Computed values

compound & symmetry & case & method & remark & result \\
\hline
Cd₅ZnSe₃Te₃ & #156 & bismuth dopant on a tellurium site (site 2 of 3), sublattice concentration 1/9 & PBEsol & doubtful & net spin moment of the cell 0.367 μB; largest spin moment on one atom 0.060 μB \\
(100)-oriented In₂GaAsSb₂ surface & #119 & 4.4 Å slab & PBEsol & - & surface energy 0.42 J/m2 \\